zeta-C$_{3}$Ta$_{4}$ in #166 by HSE06 hybrid DFT => density of states within about 0.4 eV of the Fermi energy 0.198 states/eV per atom
CoMoTi$_{2}$ in #123 by DFT (PBEsol) => density of states within about 0.4 eV of the Fermi energy 0.916 states/eV per atom, spin polarisation near the Fermi level -1.68 %, maximum spin magnetic moment on a single atom 0.453 μ_B
tantalum mononitride in #194 by DFT (PBEsol) => density of states within about 0.4 eV of the Fermi energy 0.178 states/eV per atom
Ag$_{2}$CuMgSc$_{4}$ in #38, 1 + 1 superlattice by r2SCAN meta-GGA => density of states within about 0.4 eV of the Fermi energy 0.789 states/eV per atom
Ni$_{4}$TaZn in #216 by DFT (PBEsol) => density of states within about 0.4 eV of the Fermi energy 0.787 states/eV per atom, Voigt–Reuss–Hill shear modulus 98.03 GPa, isotropic Young's modulus in the Voigt–Reuss–Hill (VRH) scheme 256.6 GPa, elastic tensor component C$_{11}$ 320.9 GPa, elastic tensor component C$_{12}$ 174.5 GPa, elastic tensor component C$_{44}$ 119.2 GPa
V4PdIn in Cmmm by BEEF-vdW => density of states within about 0.4 eV of the Fermi energy 0.980 states/eV per atom
AlPd$_{2}$Sn in #26, 1 + 1 superlattice by DFT (PBEsol) => density of states within about 0.4 eV of the Fermi energy 0.278 states/eV per atom, ω$_{max}$(Γ) of the simulation cell 325.2 cm^-1
A15 V3Sn in Pm-3n by TPSS => density of states within about 0.4 eV of the Fermi energy 1.364 states/eV per atom
ZrTiMo2Mg2C2 in P3m1, 2 + 2 superlattice by OFR2 => density of states within about 0.4 eV of the Fermi energy 0.692 states/eV per atom
WPt2 in Immm by OFR2 => density of states within about 0.4 eV of the Fermi energy 0.527 states/eV per atom
GeP$_{4}$SiZn$_{2}$ in #6, 1 + 1 superlattice by HSE06 hybrid DFT => density of states within about 0.4 eV of the Fermi energy 0.053 states/eV per atom
HfMgZr in #11, 2 + 2 superlattice by r2SCAN meta-GGA => density of states within about 0.4 eV of the Fermi energy 0.633 states/eV per atom
CoPdPt$_{6}$Si$_{4}$ in #6 by MS-PBEl => density of states within about 0.4 eV of the Fermi energy 0.332 states/eV per atom
PdPt2NiGe2 in P3m1 by r2SCAN meta-GGA => density of states within about 0.4 eV of the Fermi energy 0.337 states/eV per atom
AsMoP in #29, 2 + 2 superlattice by DFT-LDA => density of states within about 0.4 eV of the Fermi energy 0.257 states/eV per atom
HfNNb$_{2}$ in #129 by r²SCAN+SOC => density of states within about 0.4 eV of the Fermi energy 0.791 states/eV per atom
PdPt$_{4}$V in #12 by OFR2 => density of states within about 0.4 eV of the Fermi energy 1.083 states/eV per atom
AlGaNi$_{2}$Pd$_{2}$Pt$_{2}$ in #47, 2 + 2 superlattice by HSE06 hybrid DFT (remark: doubtful: the cell isn't fully relaxed) => density of states within about 0.4 eV of the Fermi energy 0.219 states/eV per atom, spin polarisation near the Fermi level -19.39 %, maximum spin magnetic moment on a single atom 0.963 μ_B
BaSrSb4 in Pm, 1 + 1 superlattice by DFT-LDA => density of states within about 0.4 eV of the Fermi energy 0.244 states/eV per atom
Sr2Fe2As2N in C2/m by DFT (PBEsol) => density of states within about 0.4 eV of the Fermi energy 0.624 states/eV per atom
AsNbSi in #129 by r2SCAN meta-GGA => density of states within about 0.4 eV of the Fermi energy 0.220 states/eV per atom
Ta3W3Au2 in R32, 1 + 1 superlattice by MS1 => density of states within about 0.4 eV of the Fermi energy 1.024 states/eV per atom
AlCu$_{2}$GaN$_{2}$Sr$_{2}$ in #99, 1 + 1 superlattice by HSE12s => density of states within about 0.4 eV of the Fermi energy 0.229 states/eV per atom
GaPt$_{2}$Zr in #194 by mBEEF => density of states within about 0.4 eV of the Fermi energy 0.412 states/eV per atom